Computed values

| Compound | Symmetry | Case | Functional | Remark | Formation enthalpy [eV] |
|---|---|---|---|---|---|
| Nb2PtSi2 | P4/mbm | neutral Nb vacancy, 30-atom cell, from the pure elements | vdW-DF2 | doubtful: it includes the strain energy of another functional's geometry | 0.09 |